Simulation summary

Within r²SCAN, a Mo atom (bonded to 1 O at 2.13 Å, 1 B at 2.17 Å and 8 Mo at 2.46 to 3.01 Å; bonded to the added B; 0.3 Å into the electrode from the electrode's outer plane) at interstitial B (1.2 Å outside the electrode's outer plane) in a stack of sandwich of non-crystalline Al2O3 between molybdenum (110) slabs enriched in oxygen by 6.2 atoms per nm² (remark: one small model of the interface; the stack has a lower, rebuilt form; includes a wider rearrangement of the stack; atoms move off their sites) is found to have a ground-state Bader charge of Mo of 0.30 e.
Within r2SCAN on r2SCAN+rVV10 geometries, a surface Mo atom (bonded to 10 Mo, and to Si of the adsorbate; level with the adsorbate-free surface's top heavy atom; one of 2 alike) beside intact adsorbed SiF2 on bare (110)-oriented molybdenum surface (surface concentration Γ = 0.89 nm⁻²) is found to have a ground-state Bader charge of Mo of -0.03 e, a final-state partial charge on Mo from Bader analysis, including the charge of the core hole of -0.51 e and an initial-state Mo 3d5/2 CLS range over like atoms (max − min) of 0.11 eV.
Within r²SCAN, Mo_i in amorphous TeO2 (charge state q = 0, lowest-energy site per supercell, averaged over supercells) (remark: a learned potential made the glass) is found to have an atoms-in-molecules (AIM) charge on Mo of 2.81 e and a net magnetic moment (spin) of 0.0 Bohr magnetons.
an extra Mo atom in amorphous sp²-bonded BN (charge +1, mean over cells' lowest sites) was studied in r²SCAN (remark: the glass is a bond-switching model), where its atoms-in-molecules (AIM) charge on Mo equals 1.29 e and its net magnetic moment (spin) equals 1.7 Bohr magnetons.
A single additional Mo atom in TiSi2 (No. 70) (having replaced one Ti by kick-out, that Ti pushed off its site) was studied in r²SCAN, where its partial charge on molybdenum from Bader analysis equals 0.10 e, its Mo site moment, m(Mo) equals 0 Bohr magnetons, its relaxation volume equals 21.2 Å³, its minimum Mo-Si distance equals 2.50 angstrom and its minimum Mo-Ti distance equals 2.52 angstrom.
Within r²SCAN, the P(S)–C(S) pair in 2H-MoS2 (No. 194) (2H, expt. lattice, -1 charge state) is found to have a ⟨q_Bader⟩ over 3 Mo atoms at 1.9 Å from the defect centre of 1.26 e, a ⟨q_Bader⟩ over 6 S atoms at 3.4 Å from the defect centre of -0.66 e and a ⟨q_Bader⟩ over 5 S atoms at 3.7 Å from the defect centre of -0.66 e.